Calculated properties

AlCrMo$_{4}$N$_{6}$ (space group R3) by MS2 (remark: doubtful: the cell and its end members may not have kept one structure) → energy of mixing from Mo2CrN3 and Mo2AlN3 in the R32 structure -6.596 meV/atom